DFT results

Crystal & Case & Method & Remark & Result \\
\hline
Ca-Hf co-doped wurtzite GaN with 8.33% Ca and 8.33% Hf on the cation sites & (0001) film, 0% biaxial strain, one Ga40Ca4Hf4N48 SQS, single-domain & r2SCAN+rVV10 & - & clamped-ion piezoelectric constant e33 -0.84 C/m²; internal-strain part of the piezoelectric constant e33 1.96 C/m²; clamped-ion elastic constant C33 405 GPa \\
Li-Ta co-doped wurtzite GaN with 8.33% Li and 8.33% Ta on the cation sites & zero stress, one Ga40Li4Ta4N48 special quasirandom structure (SQS), single-domain & r2SCAN+rVV10 & - & clamped-ion piezoelectric constant e33 -0.79 C/m²; internal-strain part of the piezoelectric constant e33 1.66 C/m²; clamped-ion elastic constant C33 422 GPa \\
polar orthorhombic (Pca21) Hf0.5Zr0.5O2 with Mg on 6.25% of the cation sites and compensating vacancies on 3.12% of the O sites & (001) film at -2% biaxial strain, one quasi-random Hf15Zr15Mg2O62 cell, single domain, axis 1 the long one and 3 along the polarization as counted from fluorite & r2SCAN+rVV10 & - & clamped-ion piezoelectric constant e33 0.56 C/m²; internal-strain part of the piezoelectric constant e33 -0.44 C/m²; clamped-ion elastic constant C33 464 GPa \\
polar orthorhombic (Pca21) ZrO2 with Lu on 6.25% of the cation sites and Nb on 6.25% of the cation sites & fully relaxed (zero stress), one Zr28Lu2Nb2O64 SQS realization, single ferroelectric domain, Voigt axes 1 ∥ long lattice vector and 3 ∥ P counted from fluorite & r2SCAN+rVV10 & - & clamped-ion piezoelectric constant e33 0.66 C/m²; internal-strain part of the piezoelectric constant e33 -2.33 C/m²; clamped-ion elastic constant C33 422 GPa \\
wurtzite AlN containing 27.1 at.% scandium relative to total cations & (0001) film, +1% biaxial strain, one Al35Sc13N48 SQS, single-domain & r2SCAN+rVV10 & - & clamped-ion piezoelectric constant e33 -0.44 C/m²; internal-strain part of the piezoelectric constant e33 3.01 C/m²; clamped-ion elastic constant C33 367 GPa \\
wurtzite Al0.83Sc0.17N with La on 16.7% of the cation sites & stress-free, one quasi-random Al32Sc8La8N48 cell, single domain & r2SCAN+rVV10 & - & clamped-ion piezoelectric constant e33 -0.63 C/m²; internal-strain part of the piezoelectric constant e33 2.54 C/m²; clamped-ion elastic constant C33 350 GPa \\
Hf0.5Zr0.5O2:Ca (Pca2₁, 9.38% cation-site substitution, 4.69% of O sites vacant for charge balance) & fully relaxed (zero stress), one Zr15Hf14Ca3O61 SQS realization, single ferroelectric domain, Voigt axes 1 ∥ long lattice vector and 3 ∥ P counted from fluorite & r2SCAN+rVV10 & a more distorted form of the stress-free polar phase is lower & clamped-ion piezoelectric constant e33 0.46 C/m²; internal-strain part of the piezoelectric constant e33 -1.10 C/m²; clamped-ion elastic constant C33 422 GPa \\
ZrO2 (polar orthorhombic, No. 29) doped with Nb on 3.12% of cation sites and N on 1.56% of anion sites & fully relaxed (zero stress), one Zr31NbO63N SQS realization, single ferroelectric domain, Voigt axes 1 ∥ long lattice vector and 3 ∥ P counted from fluorite & r2SCAN+rVV10 & - & clamped-ion piezoelectric constant e33 0.66 C/m²; internal-strain part of the piezoelectric constant e33 -2.31 C/m²; clamped-ion elastic constant C33 426 GPa \\
wurtzite AlN with 41.7% Sc on the cation sublattice, the Sc atoms occupying only every other basal plane & Al28Sc20N48 supercell, zero stress, monodomain & r2SCAN+rVV10 & - & clamped-ion piezoelectric constant e33 -0.58 C/m²; internal-strain part of the piezoelectric constant e33 2.55 C/m²; clamped-ion elastic constant C33 343 GPa \\
ZrO2 (polar orthorhombic, No. 29) doped with Sc on 6.25% of cation sites and F on 3.12% of anion sites & fully relaxed (zero stress), one Zr30Sc2O62F2 SQS realization, single ferroelectric domain, Voigt axes 1 ∥ long lattice vector and 3 ∥ P counted from fluorite & r2SCAN+rVV10 & - & clamped-ion piezoelectric constant e33 0.62 C/m²; internal-strain part of the piezoelectric constant e33 -2.13 C/m²; clamped-ion elastic constant C33 416 GPa \\
polar orthorhombic (Pca21) ZrO2 with Gd on 6.25% of the cation sites and compensating vacancies on 1.56% of the O sites & (001) film at -2% biaxial strain, one quasi-random Zr30Gd2O63 cell, single domain, axis 1 the long one and 3 along the polarization as counted from fluorite & r2SCAN+rVV10 & functionals disagree widely & clamped-ion piezoelectric constant e33 0.64 C/m²; internal-strain part of the piezoelectric constant e33 -0.73 C/m² \\
HfO2:Mg (Pca2₁, 3.12% cation-site substitution, 1.56% of O sites vacant for charge balance) & (001) layer strained biaxially by +2%, random alloy modelled by a single Hf31MgO63 SQS, no domain walls, long axis as 1 and polarization direction as 3, fluorite taken as the nonpolar reference & r2SCAN+rVV10 & - & clamped-ion piezoelectric constant e33 0.54 C/m²; internal-strain part of the piezoelectric constant e33 -2.45 C/m²; clamped-ion elastic constant C33 428 GPa \\
wz-ZnO with Si and compensating vacancies on 4.17% and 4.17% of the cation lattice sites, respectively & zero stress, one Zn44Si2O48 special quasirandom structure (SQS), single-domain & r2SCAN+rVV10 & - & clamped-ion piezoelectric constant e33 -0.64 C/m²; internal-strain part of the piezoelectric constant e33 1.90 C/m²; clamped-ion elastic constant C33 315 GPa \\
polar orthorhombic (Pca2_1) HfO2, Al on 3.12% of cation sites, Gd on 3.12% of cation sites, compensating O vacancies on 1.56% of O sites & fully relaxed (zero stress), one Hf30AlGdO63 SQS realization, single ferroelectric domain, Voigt axes 1 ∥ long lattice vector and 3 ∥ P counted from fluorite & r2SCAN+rVV10 & - & clamped-ion piezoelectric constant e33 0.57 C/m²; internal-strain part of the piezoelectric constant e33 -2.01 C/m²; clamped-ion elastic constant C33 448 GPa \\
wurtzite BeO containing 4.17 at.% magnesium relative to total cations & zero stress, one Be46Mg2O48 special quasirandom structure (SQS), single-domain & r2SCAN+rVV10 & - & clamped-ion piezoelectric constant e33 -0.56 C/m²; internal-strain part of the piezoelectric constant e33 1.03 C/m²; clamped-ion elastic constant C33 506 GPa \\
HfO2:Y (Pca2₁, 6.25% cation-site substitution, 1.56% of O sites vacant for charge balance) & (001) layer strained biaxially by -1%, random alloy modelled by a single Hf30Y2O63 SQS, no domain walls, long axis as 1 and polarization direction as 3, fluorite taken as the nonpolar reference & r2SCAN+rVV10 & - & clamped-ion piezoelectric constant e33 0.60 C/m²; internal-strain part of the piezoelectric constant e33 -1.69 C/m²; clamped-ion elastic constant C33 454 GPa \\
polar orthorhombic Hf0.5Zr0.5O2 (space group 29) with a cation-site Ti fraction of 6.25% & (001) layer strained biaxially by -2%, random alloy modelled by a single Hf15Zr15Ti2O64 SQS, no domain walls, long axis as 1 and polarization direction as 3, fluorite taken as the nonpolar reference & r2SCAN+rVV10 & - & clamped-ion piezoelectric constant e33 0.69 C/m²; internal-strain part of the piezoelectric constant e33 -1.56 C/m²; clamped-ion elastic constant C33 453 GPa \\
wurtzite Ga0.75Sc0.25N containing 16.7 at.% yttrium relative to total cations & zero stress, one Ga28Sc12Y8N48 special quasirandom structure (SQS), single-domain & r2SCAN+rVV10 & - & clamped-ion piezoelectric constant e33 -0.79 C/m²; internal-strain part of the piezoelectric constant e33 3.08 C/m²; clamped-ion elastic constant C33 325 GPa \\
Be-Ge co-doped wurtzite AlN with 8.33% Be and 8.33% Ge on the cation sites & zero stress, one Al40Be4Ge4N48 special quasirandom structure (SQS), single-domain & r2SCAN+rVV10 & - & clamped-ion piezoelectric constant e33 -0.45 C/m²; internal-strain part of the piezoelectric constant e33 1.85 C/m²; clamped-ion elastic constant C33 480 GPa \\
ZrO2 (polar orthorhombic, No. 29) doped with V on 12.5% of cation sites and N on 6.25% of anion sites & fully relaxed (zero stress), one Zr28V4O60N4 SQS realization, single ferroelectric domain, Voigt axes 1 ∥ long lattice vector and 3 ∥ P counted from fluorite & r2SCAN+rVV10 & the polar phase is strongly distorted; a more distorted form of the stress-free polar phase is lower & clamped-ion piezoelectric constant e33 0.52 C/m²; internal-strain part of the piezoelectric constant e33 -2.18 C/m²; clamped-ion elastic constant C33 435 GPa \\
polar orthorhombic (Pca21) ZrO2 with Sc on 12.5% of the cation sites and F on 6.25% of the anion sites & stress-free, one quasi-random Zr28Sc4O60F4 cell, single domain, axis 1 the long one and 3 along the polarization as counted from fluorite & r2SCAN+rVV10 & - & clamped-ion piezoelectric constant e33 0.59 C/m²; internal-strain part of the piezoelectric constant e33 -1.91 C/m²; clamped-ion elastic constant C33 409 GPa \\
wurtzite GaN with Dy on 25% of the cation sites & stress-free, one quasi-random Ga36Dy12N48 cell, single domain & r2SCAN+rVV10 & - & clamped-ion piezoelectric constant e33 -0.85 C/m²; internal-strain part of the piezoelectric constant e33 2.37 C/m²; clamped-ion elastic constant C33 366 GPa \\
wurtzite Al0.67Sc0.33N:Ca (12.5% of cation sites) with compensating N vacancies (4.17% of N sites) & zero stress, one Al26Sc16Ca6N46 special quasirandom structure (SQS), single-domain & r2SCAN+rVV10 & linear only in small strains & clamped-ion piezoelectric constant e33 -0.31 C/m²; internal-strain part of the piezoelectric constant e33 3.42 C/m²; clamped-ion elastic constant C33 315 GPa \\
Mg-Sn co-doped wurtzite GaN with 8.33% Mg and 8.33% Sn on the cation sites & zero stress, one Ga40Mg4Sn4N48 special quasirandom structure (SQS), single-domain & r2SCAN+rVV10 & - & clamped-ion piezoelectric constant e33 -0.77 C/m²; internal-strain part of the piezoelectric constant e33 1.75 C/m²; clamped-ion elastic constant C33 432 GPa \\